Within HSE06 hybrid DFT, Ti<sub>2</sub>Si<sub>2</sub>O<sub>7</sub> (space group C2/m, #12) is found to have a static dielectric constant of 9.2. Within r2SCAN+rVV10, Bi<sub>2</sub>TeS<sub>2</sub> (space group R3m, #160) is found to have a static dielectric constant of 62.3. Within r2SCAN+rVV10, ScSbS<sub>3</sub> (space group P2<sub>1</sub>/m, #11) is found to have a static dielectric constant of 18.6. Within r2SCANh, Hg<sub>2</sub>BeTe<sub>3</sub> (space group Cmc2<sub>1</sub>, #36) is found to have a static dielectric constant of 15.3. Within r2SCAN+rVV10, Na<sub>2</sub>MgSnS<sub>4</sub> (space group C2, #5) is found to have a static dielectric constant of 9.0. Al<sub>2</sub>GeTe (space group I-42d, #122) was studied in HSE06 hybrid DFT, where its static dielectric constant equals 12.2. Within r2SCANh, α-PbO2-type germania is found to have a static dielectric constant of 12.5. As measured, GeO2 (phase not stated) has a static permittivity of 7.44 (in the basal plane, 298 K, infrared). Within HSE06 hybrid DFT, TiGe<sub>7</sub>O<sub>16</sub> (space group Immm, #71) is found to have a static dielectric constant of 16.9. Sr₂CuTeO₆ (space group I4/m) was studied in r2SCAN+U, with HSE06's ε∞, where its static dielectric constant equals 14.3. Within r2SCANh, cubic double perovskite strontium aluminum niobate is found to have a static dielectric constant of 25.0. Experimentally, it has a static permittivity of 19 (ceramic, at 8.3 GHz, sintered in oxygen). Within r2SCANh, K<sub>3</sub>Bi<sub>2</sub>(BO<sub>3</sub>)<sub>3</sub> (space group P2<sub>1</sub>/c, #14) is found to have a static dielectric constant of 11.4. Within r2SCAN+U, with HSE06's ε∞, GeV<sub>3</sub>O<sub>9</sub> (space group Cc, #9) is found to have a static dielectric constant of 10.7. Fe9O10 (space group P-1) was studied in r2SCAN+U, with HSE06's ε∞, where its static dielectric constant equals 17.4. RbCu<sub>3</sub>O<sub>2</sub> (space group P-3m1, #164) was studied in r2SCAN meta-GGA, where its static dielectric constant equals 9.1. Al<sub>2</sub>VO<sub>5</sub> (space group Cmcm, #63) was studied in HSE06 hybrid DFT, where its static dielectric constant equals 17.6. MgBeSn<sub>2</sub>P<sub>4</sub> (space group I-4, #82) was studied in r2SCAN meta-GGA, where its static dielectric constant equals 11.5. Cr<sub>8</sub>O<sub>21</sub> (space group P1, #1) was studied in r2SCAN, with HSE06's ε∞, where its static dielectric constant equals 6.7. Sr<sub>3</sub>Cu<sub>2</sub>O<sub>4</sub>Cl<sub>2</sub> (space group I4/mmm, #139) was studied in r2SCAN, with HSE06's ε∞, where its static dielectric constant equals 10.1. scheelite-type PWO was studied in r2SCANh, where its static dielectric constant equals 24.7. In the lab, it shows a static permittivity of 21.4 (ceramic, microwave frequency). Within HSE06 hybrid DFT, LiYSiO<sub>4</sub> (space group P2<sub>1</sub>/c, #14) is found to have a static dielectric constant of 8.5. Within r2SCAN+D4, Cd2O(OH)2 (space group P-3m1) is found to have a static dielectric constant of 10.3. Within r2SCAN+rVV10, In3AlSb4 (space group P-43m) is found to have a static dielectric constant of 15.2. Within r2SCAN meta-GGA, Sc6WO12 (space group R-3) is found to have a static dielectric constant of 30.1. Within HSE06 hybrid DFT, AgZnGaS<sub>3</sub> (space group Cm, #8) is found to have a static dielectric constant of 8.7. MgTe<sub>2</sub>O<sub>5</sub> (space group Pbcn, #60) was studied in r2SCANh, where its static dielectric constant equals 14.2. When it is measured, the static permittivity is 10.5 (ceramic, at 5.3 GHz). wurtzite-stannite CZGS was studied in r2SCANh, where its static dielectric constant equals 8.8. Within r2SCAN meta-GGA, KC<sub>2</sub>O<sub>2</sub>N<sub>5</sub> (space group P-1, #2) is found to have a static dielectric constant of 4.7. GaTiF6 (space group P-1) was studied in r2SCAN+U, with HSE06's ε∞, where its static dielectric constant equals 6.5. tricalcium uranate (Ca<sub>3</sub>UO<sub>6</sub>) (space group R-3, #148) was studied in HSE06 hybrid DFT, where its static dielectric constant equals 9.6. Within r2SCANh, LiLa<sub>3</sub>Ti<sub>2</sub>O<sub>9</sub> (space group P2<sub>1</sub>/c, #14) is found to have a static dielectric constant of 52.2. KLuO<sub>2</sub> (space group R-3m, #166) was studied in HSE06 hybrid DFT, where its static dielectric constant equals 13.2. Within PBE0, rock salt barium monoxide (space group Fm-3m, #225) is found to have a static dielectric constant of 61.3. Measurements on it find a static permittivity of 32.8.